Simulation summary

rhombohedral Cd7Ge39K2Sr6 (R3) / r²SCAN+rVV10 / volume per atom: 24.0 Å3/atom
rhombohedral GdLu3O6 (R3) / HSE06 / volume per atom: 14.1 Å3/atom
GaAl4 (R-3m) / revTPSS / volume per atom: 16.2 Å3/atom
rhombohedral Ni4O5Zn (R-3m) / r²SCAN+U / volume per atom: 9.3 Å3/atom